First-principles data

CaLa2Cu2O6 [I4/mmm, #139] by r2SCAN meta-GGA → electrons per atom (filled shells, La 5d) 1.2, band centre from the valence band top (filled shells, La 5d) -3.29 eV, electrons per atom (filled shells, La 4f) 0.2, band centre from the valence band top (filled shells, La 4f) -2.42 eV, electrons per atom (filled shells, Cu 3d) 9.2, band centre from the valence band top (filled shells, Cu 3d) -2.78 eV
Cs2CrCl4 [I4/mmm, #139] by r2SCAN+U+rVV10 → absorption of a small sphere in water (400 to 700 nm) 0.44 μm²/μm³, absorption of a small sphere in water (700 to 1350 nm) 6.4 μm²/μm³